Calculated properties

According to hybrid DFT (HSE06), MnTe4Ti (space group P-3m1, #164) (at 1.5 GPa) has a net magnetic moment μ of 0.5 Bohr magnetons per atom.